Computed values

| compound | case | method | remark | smallest Ru-N spacing around the Ru solute [Å] | smallest Ru-Cu spacing around the Ru solute [Å] | smallest Ru-Ti spacing around the Ru solute [Å] | Q_Bader(Ru solute) [e] | μ_Hirshfeld(Ru solute) [μB] | Voronoi cell volume of the Ru solute [Å3] |
|---|---|---|---|---|---|---|---|---|---|
| Ru at the coincidence-site interface joining Cu(001) to TiN(001) | energetically preferred site, 0.83 nm² of interface per solute atom, 13:9 surface cells matched at 33.7°, mismatch strain of 1.5% and 1.5% taken up by TiN | r²SCAN | an idealized interface, with no sites tried inside the TiN | 1.99 | 2.48 | 2.73 | -0.22 | 0.00 | 13.1 |